{"formula": "α-quartz SiO2", "sg": "P3221", "case": "Ir on Si's site, charge -3, spin 1, about C1 symmetry, nucleus: O with 2 Si at 1.58 to 1.68 Å, 3.23 Å from the atom with the most spin", "xc": "r²SCAN on HSE06 geometries", "remark": "the ground state is unsure; in a test radical the isotropic part was over 25% off the all-electron value", "isotropic ¹⁷O hyperfine constant A_iso [MHz]": -8.84, "uniaxial hyperfine constant b of the oxygen-17 nucleus (A∥ = a + 2b) [MHz]": -1.28}
{"formula": "o-HfO₂", "sg": "Pca2₁, #29", "case": "O interstitial, charge -1, spin 1/2, about C1 symmetry, nucleus: O with 3 Hf at 2.05 to 2.14 Å, 2.48 Å from the atom with the most spin", "xc": "PBEsol on HSE06 geometries", "remark": "this charge is never the stable one; the electron may be partly the host's own", "isotropic ¹⁷O hyperfine constant A_iso [MHz]": -4.68, "uniaxial hyperfine constant b of the oxygen-17 nucleus (A∥ = a + 2b) [MHz]": -6.92, "oxygen-17 quadrupole coupling constant (QCC) [MHz]": 1.54, "Voronoi atomic spin population ρ [electrons]": 0.042}